Computed values

Crystal; Symmetry; Case; Method; Remark; Result
H₆Mg₂Na₂Ni; No. 62; vacancy on the H sublattice, position 8d, fractional coordinates 0.22, 0.48, 0.87, host decomposition products as chemical reservoirs; r2SCAN with HSE06 band edges; -; "E_form at the VBM (q = +1) -0.20 eV; E_form at the VBM (q = 0) 0.78 eV; E_form at the VBM (q = -1) 2.41 eV"
tetragonal AsCu₃S₄; -; Mn on the Cu site, 4d (0, 0.5, 0.25), growth limit minimizing the defect's ΔHf; r2SCAN with HSE06 band edges; further charges may be stable; E_form at the VBM (q = 0) 2.04 eV
CdSeTe₄Zn₄; No. 44; F on the Te site, 4d (0, 0.3, 0.28), growth limit minimizing the defect's ΔHf; r2SCAN+rVV10 with HSE06 band edges; -; "E_form at the VBM (q = +1) 0.66 eV; E_form at the VBM (q = 0) 2.57 eV; E_form at the VBM (q = -1) 3.31 eV"
PSScSe₃; No. 2; Br on the Se site, 2i site, fractional coordinates 0.41, 0.26, 0.37, growth regime where this defect forms most readily; r2SCAN+rVV10 with HSE06 band edges; -; "E_form at the VBM (q = +1) 0.19 eV; E_form at the VBM (q = 0) 1.40 eV; E_form at the VBM (q = -1) 2.78 eV"
BaAl(BO3)F2; P-62c; F vacancy, in the growth that favours it most; r2SCAN with HSE06 band edges; further charges may be stable; "E_form at the VBM (q = +1) -4.18 eV; E_form at the VBM (q = 0) 1.84 eV; E_form at the VBM (q = -1) 8.28 eV"
Cu2ZnSnSeS3; P1; Li on Zn's site, in the growth that favours it most; r2SCAN with HSE06 band edges; -; "E_form at the VBM (q = 0) 0.72 eV; E_form at the VBM (q = -1) 0.78 eV"
La₂S₅Sn; No. 55; S self-interstitial, in the growth limit that most favours this defect; r2SCAN with HSE06 band edges; further charges may be stable; E_form at the VBM (q = 0) 2.07 eV
BaCu₂O₂; No. 141; vacancy on the O sublattice, in the growth limit that most favours this defect; r2SCAN with HSE06 band edges; further charges may be stable; "E_form at the VBM (q = +1) 1.42 eV; E_form at the VBM (q = 0) 2.32 eV"